| formula | symmetry | case | method | mean distance from the Zr site to its 4 nearest neighbours [Å] |
|---|---|---|---|---|
| ZrGeSi<sub>4</sub>N<sub>8</sub> | #6 | - | DFT (PBE) | 2.014 |
| ZrSi<sub>2</sub>Ge<sub>3</sub> | #8 | - | DFT (PBEsol) | 2.749 |
| ZrGe<sub>2</sub>O<sub>6</sub> | #21 | on the lattice of TiGe2O6 | DFT (PBE) | 1.912 |
| ordered ZrS<sub>0.5</sub>Se<sub>1.5</sub> | #5 | - | DFT (PBEsol) | 2.496 |